Computed values

Sr<sub>4</sub>GeN<sub>4</sub> (C2/c, monoclinic) by HSE06 -> calculated smallest valence-to-conduction band separation at the same k-point 2.08 eV, calculated E<sub>g</sub> (with SOC) 1.98 eV